| compound | space group | theory | calculated band gap [eV] |
|---|---|---|---|
| monoclinic K$_2$Se$_3$Si | C2/m | hybrid DFT (HSE06) | 2.8 |